formula; space group; case; theory; remark; result
HfO2; Pca2_1; Ti_{Hf} defect, charge +1, spin 1/2, about C1 symmetry, nucleus: Hf with 7 O at 2.09 to 2.23 Å, 2.13 Å from the atom with the most spin; PBEsol on HSE06 geometries; "hardly checked against measurements for such a metal; a lower, rearranged state exists; the electron may be partly the host's own; the isotropic part lacks core polarization"; "Hf-177 isotropic HFCC -13.3 MHz; ¹⁷⁷Hf anisotropic hyperfine parameter b (A∥ = a + 2b) -0.34 MHz"
amorphous In-Zn oxide (In:Zn = 1:2); -; O atom (neighbours In at 2.09 Å (which has 5 O), In at 2.22 Å (6 O), In at 2.29 Å (6 O), In at 2.31 Å (6 O)), defect-free, quenched sample 6; DFT (r2SCAN); "not checked against measurements; a learned potential made the glass"; initial-state ΔBE(O 1s) vs. the O mean in the defect-free film -0.09 eV
polar orthorhombic (Pca21) HfO2 with Y on 12.5% of the cation sites and compensating vacancies on 3.12% of the O sites; -; (111) film at +2% biaxial strain, one quasi-random Hf28Y4O62 cell, lowest unconstrained path found for polarization reversal in 32 formula units; HSE06 on r²SCAN+rVV10 geometries; -; calculated E_g (at the transition state) 5.43 eV
scission by HF(aq) with H3PO4(aq) of the Si–N bond in the Si(OH)2F-NHSiH3 cluster model of SiN_x; -; 3 further explicit waters, etchant at 1 mol/L, its parts already together, associative path; r²SCAN-D4/SMD//B3LYP-D4; "this method missed its lab check; ωB97M-V's Si-N barriers are far below those from measured etch rates"; "ΔG‡(25 °C, largest rise from reactants or any earlier minimum) 40.5 kJ/mol; log10 of the reaction rate per bond in 1/s from the Eyring equation at 25 °C with the preassociated etchant complex at 1 M 5.7"
SiH4* dissociation to SiH3* + H* on the CoSi2(110) surface exposing both Co and Si; -; -; rev-vdW-DF2; "this method missed its lab check; it probably has a faster way to split; no saddle, as the path falls straight to the products; a reactant or product has no intact minimum"; maximum energy along the proposed reaction path, relative to the gas-phase reactant -0.18 eV
amorphous-state HfOF2; -; ligand transfer F* + HCl → Cl* + HF, which hands Cl to a top Hf atom (originally bonded to 6 F), 1.39 nm² cell; transition-state theory on HSE06-D3(BJ)//r²SCAN+rVV10; "r2SCAN+rVV10 missed its lab check on barriers; one site of one small amorphous model; the barrier may be largely the molecule's release from another site; the products lie above the transition state"; "log10(rate/s⁻¹) per free site, from the gas at 1 Torr and 150 °C 0.6; log10(rate/s⁻¹) per free site, from the gas at 1 Torr and 250 °C 0.9; log10(rate/s⁻¹) per free site, from the gas at 1 Torr and 350 °C 1.2; log10 of the unimolecular rate constant in s⁻¹ at 150 °C, adsorbed state to transition state 5.0; log10 of the unimolecular rate constant in s⁻¹ at 250 °C, adsorbed state to transition state 6.5; log10 of the unimolecular rate constant in s⁻¹ at 350 °C, adsorbed state to transition state 7.5"
the reaction TiBr4* → TiBr3* + Br* on Si-terminated C54-TiSi2(111) precovered with 3.7 N(CH3)2 per nm²; -; 1.36 nm² cell; rev-vdW-DF2; "this method missed its lab check on clean surfaces' barriers; the surface itself rearranges; the layer rearranges into a higher form than its reference, and a lower one may exist; the barrier may be far too high, as the top wasn't joined to the reactant; no saddle, as the path falls straight to the products"; maximum energy along the proposed reaction path, relative to the gas-phase reactant 0.53 eV
zinc-blende GaAs; -; Cr_{Ga} defect, neutral, 3 unpaired electrons, 1e20 defects/cm³; r²SCAN + T-matrix and Boltzmann transport; "this method missed its lab check; leaves out scattering by the defect's spin or reorientation; rough, as its electronic state depends on the k-points"; "LTC at 300 K with a 20 nm boundary MFP 5.67 W/m·K; LTC at 300 K with a 100 nm boundary MFP 10.2 W/m·K; LTC at 300 K with a 1000 nm boundary MFP 14.0 W/m·K"